Calculated properties

YAg6Al4 in P-6m2, neutral Ag interstitial, 33-atom cell
functional: DFT-PBEsol
density of states within about 0.4 eV of the Fermi level: 0.284 states/eV per atom

Hf₃VAl₂C₂ in P3m1, #156
functional: DFT-r2SCAN
formation energy: -0.69 eV/atom

Ge3Si2C in I-4m2, neutral Ge vacancy (next to 4 Si), 54-atom cell
functional: DFT (LDA)
density of states within about 0.4 eV of the Fermi level: 0.115 states/eV per atom

gamma-VH₂ in Fm3̄m, #225, Mo_V, 1 out of 16
functional: TM
density of states within about 0.4 eV of the Fermi level: 0.538 states/eV per atom